Computed values

The V_Al–Br complex in AlTiN₂ in #141 was studied in r2SCAN+rVV10 on rescaled r2SCAN geometries (remark: not checked against measurements; the small cell strains the interstitial, raising its energy; the lone vacancy reconstructs, with one Ti atom moved from its own site to a site of Al), where its log10 of the vacancies per host atom needed to trap half of the Br (100 °C) equals -30.8, its log10 of the vacancies per host atom needed to trap half of the Br (400 °C) equals -17.0 and its log10 of the vacancies per host atom needed to trap half of the Br (800 °C) equals -10.6.
Within PBEsol on rescaled r2SCAN geometries, Br trapped at a vacancy of Ni in NiSi in Pnma (remark: not checked against measurements; the small cell strains the interstitial, raising its energy) is found to have a log10 of the vacancies per host atom needed to trap half of the Br (100 °C) of -27.6, a log10 of the vacancies per host atom needed to trap half of the Br (400 °C) of -15.5 and a log10 of the vacancies per host atom needed to trap half of the Br (800 °C) of -9.9.
Br trapped at a vacancy in Co in Fm-3m (ferromagnetic) was studied in RPBE (remark: not checked against measurements; the small cell strains the interstitial, raising its energy), where its log10 of the vacancies per host atom needed to trap half of the Br (100 °C) equals -63.6, its log10 of the vacancies per host atom needed to trap half of the Br (400 °C) equals -35.1 and its log10 of the vacancies per host atom needed to trap half of the Br (800 °C) equals -21.8.
Within RPBE on rescaled r2SCAN geometries, the Br–vacancy complex in elemental tantalum in #229 (remark: not checked against measurements) is found to have a log10 of the vacancies per host atom needed to trap half of the Br (100 °C) of -65.9, a log10 of the vacancies per host atom needed to trap half of the Br (400 °C) of -37.3 and a log10 of the vacancies per host atom needed to trap half of the Br (800 °C) of -24.1.